formula & case & method & remark & result \\
\hline
amorphous HfO2 with 6.7 OH per nm² & (cyclopentadienyl)tris(dimethylamido)hafnium adsorbed on a full inhibitor layer of trichloro(propyl)silane (bound by Si(nPr)Cl3 + H* → SiC3H7Cl2* + HCl; 2.5 per nm²), less one molecule per cell,, 1.19 nm² cell & r²SCAN+rVV10 & one patch of a glass that a learned potential made & shortest distance from the molecule's C to the surface's H 2.43 Å; Hf height of the precursor above the pristine layer's top heavy atom 0.0 Å; adsorbate net charge from Bader analysis 0.02 e \\
Rh$_{80}$O$_{20}$ as a non-crystalline solid & melt-quenched & GGA-PBEsol & a learned potential made the glass & density of states at the Fermi level 1.3 states/(eV atom) \\
amorphous mixed oxide of indium, gallium and zinc in the atomic proportions 4:2:3 & Ga atom (bonded to 4 O at 1.78 to 1.92 Å), defect-free, quenched sample 4 & r²SCAN & such values missed their lab check; a learned potential made the glass & C_Q(⁷¹Ga) -25.3 MHz; electric-field-gradient (EFG) asymmetry η 0.56 \\
zinc blende Ge$_{0.5}$Si$_{0.5}$ & Ni$_{\mathrm{Si}}$ defect & DD-RSH-CAM & less sure for a partly filled d or f shell; a charge may not be stable; this method missed its lab check & (2−/−) level relative to the valence band maximum 0.84 eV; (2−/−) level's depth below the conduction band minimum 0.17 eV \\
pristine RuAl (110) facet & C atom (in C14H17Ru; bonded to H, 2 C and Ru, and to Ru of the surface) of reacted Ru(EtCp)2 (split into C14H17Ru (on Al and Ru) and H (on Ru)), coverage 1.00 per nm² & r²SCAN on r²SCAN+rVV10 geometries & other products may be lower & ground-state partial charge on C from Bader analysis -0.28 e; Q$_{Bader}$ of C (final state, incl. core-hole charge) -1.24 e; Bader electrons gained by the adsorbate upon core-hole creation (overestimates the charge transfer) 0.82 \\
gas-phase electron-impact dissociative ionization C$_2$F$_5$CN + e⁻ → CF$_3$⁺ + CF$_2$CN + 2e⁻ & parent molecule: pentafluoropropionitrile & B2GP-PLYP-D3(BJ)//ωB97X-D3(BJ) & this method's mean absolute error is over its lab check's limit & thermochemical threshold E$_{th}$(0 K) 12.70 eV \\
amorphous mixed oxide of indium, gallium and zinc in the atomic proportions 5:1:3 & O atom (bonded to 2 In, 1 Ga and 1 Zn; to 2 In and 1 Ga without the defect; 2.87 Å from the defect) at an O vacancy holding two H (charge 0; as two H on metals; the missing O was bonded to 3 In and 1 Ga; nearest metals Ga at 1.9 Å, In at 2.3 Å, In at 2.3 Å, In at 2.4 Å and In at 3.5 Å) & r²SCAN & not checked against measurements; a learned potential made the glass; with the core hole its sign may differ & ΔE$_B$(O 1s, initial state) with respect to the pristine-film O average -0.48 eV; initial-state O 1s core-level shift (CLS) from the same atom's binding energy in the pristine structure -0.18 eV \\
amorphous mixed oxide of indium, gallium and zinc in the atomic proportions 1:2:1 & Zn atom (bonded to 3 O; to 4 O without the defect; 1.91 Å from the defect) at an O vacancy (charge 0; the missing O was bonded to 1 In, 2 Ga and 1 Zn; nearest metals Ga at 1.6 Å, In at 1.6 Å, Zn at 1.9 Å, Ga at 3.2 Å and Ga at 3.2 Å) & HSE06 on r²SCAN geometries & such values missed their lab check; a learned potential made the glass; includes a lasting rearrangement of the glass & ⁶⁷Zn quadrupole coupling C_Q (eQV_zz/h) 32.7 MHz \\
gas-phase reaction AlMe2(OiPr) + H2O → AlMe(OH)(OiPr) + CH4 & - & transition-state theory on r²SCAN-D4//PBE0-D3(BJ) & not checked against measurements; the reactants first form a complex; the barrier from the reactants' complex may be much higher & log10(k′/s⁻¹), with k′ the pseudo-first-order rate constant at 100 Pa co-reactant and 200 °C 4.8; log10(k′/s⁻¹), with k′ the pseudo-first-order rate constant at 100 Pa co-reactant and 300 °C 4.3; log10(k′/s⁻¹), with k′ the pseudo-first-order rate constant at 100 Pa co-reactant and 400 °C 4.1 \\
an adlayer of atomic Cl on Ru(0001) & 1.02 nm² cell & r²SCAN+rVV10//rev-vdW-DF2 & a forced packing, past saturation & E$_{form}$ per adsorbate (mean, 12.8 nm⁻², Cl$_2$(g) reference) -1.65 eV \\
amorphous In-Ga-Zn oxide (In:Ga:Zn = 2:1:2) & O atom (bonded to 2 In, 1 Ga and 1 Zn; 3.86 Å from the defect) at an O vacancy holding one H (charge -1; as H on metal; the missing O was bonded to 3 In and 1 Ga; nearest metals Ga at 1.6 Å, In at 2.2 Å, In at 2.4 Å, In at 2.5 Å and Ga at 3.4 Å) & r²SCAN & not checked against measurements; a learned potential made the glass; it may ionize in a larger cell; metals trap two of the electrons, and in HSE06 such forms are almost never as stable as charge +1; includes a lasting rearrangement of the glass; without the cell's charged background, about 0.2 eV higher per unit of positive charge; with the core hole its sign may differ & ΔE$_B$(O 1s, initial state) with respect to the pristine-film O average 0.40 eV; initial-state O 1s core-level shift (CLS) from the same atom's binding energy in the pristine structure -0.06 eV \\
reconstructed, initially bare β-Ga$_2$O$_3$(010) surface with 15.3 HF/nm² adsorbed & 1.37 nm² cell & r²SCAN+rVV10 & a rebuilt layer, which a real surface needn't reach & vacuum-referenced VBM of the slab's upper half -8.08 eV; LUMO level of the upper half of the slab relative to vacuum -3.54 eV \\
Th at the Σ3 (112)[1-10] symmetric tilt grain boundary in fcc Ir & one solute atom per 0.72 nm² & GGA-PBEsol & only its sign in r2SCAN was checked against measurements & ΔW$_{sep}$ per solute atom (Rice-Wang), solute at the most stable site of either fracture surface, negative for embrittlement -3.03 eV \\
single W adatom on suspended graphene containing a divacancy with its 4 edge atoms alternately replaced by N and O & - & r²SCAN+rVV10 & this method missed its lab check & transition-state energy relative to the isolated atom, for passage through the sheet -2.97 eV; saddle-point energy for W permeation through the sheet, relative to bulk W 5.39 eV; energy at the top of the pass-through path measured from the adatom state on the pristine monolayer -2.38 eV \\
Ta(HBr)(NH$_2$)Br(ads) → Ta(NH$_2$)Br(ads) + HBr(ads) on ε-TaN(10$\bar{1}$1) (N termination) & - & r²SCAN+rVV10//rev-vdW-DF2 & the same calculation in rev-vdW-DF2 missed its lab check & forward activation barrier from the adsorbed reactant 0.10 eV \\
SiC* → C* + Si* on Rh(111) & - & harmonic transition-state theory on rev-vdW-DF2 & this method missed its lab check on barriers & log10(k$_1$/s⁻¹), forward step, T = 200 °C 10.4; log10(k$_1$/s⁻¹), forward step, T = 300 °C 10.8; log10(k$_1$/s⁻¹), forward step, T = 400 °C 11.0; log10 of the reverse reaction rate per site in s⁻¹ at unit coverages and 300 °C 7.1 \\